According to PBE+D3, a sheet of Sb2S3 in Pnma (2 layers) has an ionisation energy of 5.2 eV.
At the DFT (PBE) level, HfGeO$_{4}$(100) surface in Cmmm (12.9 Å thick layer) shows an ionisation energy of 7.9 eV.